Calculated properties

At the HSE06 level, Ge replacing Ag (GeAg) in chalcopyrite AgGaS2 (site fraction 1/8) shows a theoretical widest gap near the Fermi level of 1.535 eV and a theoretical gap between filled and empty levels of 0.000 eV. In experiments on undoped AgGaS2 (chalcopyrite, I-42d), the band gap is 2.63 eV (direct).
According to N12, Te substituting for As in Li4BaAs2 (R-3m) (1 in 14) has a substitution energy of -0.49 eV.